Computed values

Within r²SCAN+rVV10, a surface Ir atom (bonded to 9 Ir, and to C of the adsorbate; 1.1 Å below the adsorbate-free surface's top heavy atom) beside reacted CH2 (split into CH (on Ir and O) and H (on Ir)) on Ir(111), with a quarter layer of O in fcc hollows (2×2) (coverage 0.98 per nm²) (remark: other products may be lower) is found to have a length of the shortest iridium–iridium bond of 2.68 Å, a longest Ir–Ir bond length of 2.81 Å and an Ir–C bond length to the adsorbate of 1.96 Å.